First-principles data

HSE06 on r²SCAN geometries run on amorphous InGaZnO4 (cooled at 270 K/ps), Zn atom (neighbours O at 1.91, 1.93 and 2.09 Å; H at 1.72 Å; nearest metal In at 3.16 Å; 1.72 Å from the defect) at an O vacancy holding one H (charge +1; as H on metal; the missing O was bonded to 2 In and 1 Zn; nearest metals Zn at 1.9 Å, In at 2.1 Å, In at 2.3 Å, Ga at 3.2 Å and Ga at 3.3 Å) (remark: such values missed their lab check; a learned potential made the glass) finished: ⁶⁷Zn quadrupolar coupling constant C_Q = 18.1 MHz, quadrupolar asymmetry parameter η_Q = 0.60